Q: What does LAK on r2SCAN geometries give for a Zn atom (bonded to 4 O; 2.70 Å from the defect) at interstitial H (charge -1; as a hydroxyl; nearest metals Zn at 2.4 Å, Ga at 2.4 Å, Ga at 2.5 Å, In at 2.7 Å and Zn at 2.7 Å) in amorphous InGaZnO4 (cooled at 270 K/ps) (remark: such values missed their lab check; a learned potential made the glass; the structure isn't a minimum in HSE06; it may ionize in a larger cell; metals trap two of the electrons, and in HSE06 such forms are almost never as stable as charge +1)?
A: The ⁶⁷Zn C_Q is 15.6 MHz.